Formula  System  Theory  Remark  Result
fluorinated m-HfO2(-111) with 18.3 F/nm²  ligand transfer F* + BCl3 → Cl* + BFCl2, which hands Cl to a top Hf atom (originally bonded to 5 F and 3 O; already with 2 Cl in place of as many F; already 2.8 Å from its original site), surface unit cell of 1.31 nm²  r2SCAN+rVV10  other bonds change too; the starting surface has a lower form; the surface is metastable, as it has a lower form  ZPE(TS) − ZPE(adsorbed state) -0.01 eV; zero-point vibrational energy correction to the overall reaction energy, separated reactants to separated products 0.02 eV
a-InGaZnO4 (low density, 4.75 g/cc)  In atom (bonded to 5 O at 2.08 to 2.44 Å), quenched, defect-free, sample ID 5  r2SCAN  such values missed their lab check, which had only other elements; a learned potential made the glass  quadrupole coupling constant C_Q of ¹¹⁵In -331 MHz; electric-field-gradient (EFG) asymmetry η 0.56
a-SiO2 with OH coverage of 4.1 nm⁻²  Si atom (in a molecule with no bond to the surface; bonded to N and 3 C) of intact adsorbed SiMe3(NEt2), coverage 0.69 × 10¹⁴ cm⁻²  PBEsol ΔSCF on r2SCAN+rVV10 geometries  its lab check passed, but had no case like this; one small patch, and a learned potential made the glass; the surface is metastable, as it has a lower form; at best metastable, as a reacted form is lower  Si 2p3/2 core-level binding energy (CLBE, from the surface's pre-adsorption vacuum level, aligned to one measured peak) 106.02 eV; Si 2p3/2 chemical shift referenced to the substrate's own Si 2p3/2 line -2.57 eV
bare Mo(110)  reaction Mo(cht)(CO)3 → Mo(cht)(CO)2* + CO* (Mo(cht)(CO)3 = tricarbonyl(cycloheptatriene)molybdenum) at a full inhibitor layer of pyridine (bound by pyridine → C5H4N* + ½ H2; 4.6 per nm²), 1.54 nm² cell  rev-vdW-DF2//r2SCAN+rVV10  not checked against measurements; a spectator ligand has slipped on or left its metal; the inhibitors move aside, over an unknown barrier  reaction energy before product desorption, relative to the separated reactants -0.49 eV